First-principles data

## NH2 adsorbed on bare θ-TaN(0001), ending in Ta, coverage 1.12 per nm², reacted: split into NH (on Ta) and H (on Ta), 1 N-H bond opened
rev-vdW-DF2 results
remark: the same calculation in r2SCAN+rVV10 missed its lab check; the surface is metastable, as it has a lower form; other products may be lower
reactive adsorption energy from the gas (negative if exothermic): -6.38 eV

## 4H-silicon carbide, pair made of Si-site Mg and a vacant C site, on a hexagonal C lattice site and a quasi-cubic Si lattice site, total spin moment 0 μB in the 0 charge state and 1 μB in the -1 charge state
HISS results
remark: such barriers missed their lab check, and real ones can be far lower
Marcus capture barrier (electron capture at charge 0): 0.17 eV
Marcus capture barrier (hole capture at charge -1): 2.08 eV

## the reaction AlH(CH3)I* → Al(CH3)I* + H* on Al-terminated Al3Ti(110)
RPBE//rev-vdW-DF2 results
remark: this method puts whole depositions too far uphill
reaction energy (each species adsorbed separately): 0.05 eV

## free-standing α-Al2O3 in the corundum structure (R-3c, (01-12) slab, thickness = 8 cation layers), Miller indices referred to a 4.8 × 4.8 × 13.0 Å cell, under -2% biaxial strain, clean surfaces
r2SCAN on r2SCAN+rVV10 geometries results
remark: not checked against measurements
surface energy (mean of both faces, relative to the equally strained crystal): 2.01 J/m²
energy relative to the bulk α (corundum, R-3c) phase without strain: 396.1 meV per cation
energy of the equally strained crystal that it was cut from relative to the bulk α (corundum, R-3c) phase without strain: 30.8 meV per cation
magnitude of the difference between its faces' vacuum levels: 0.00 eV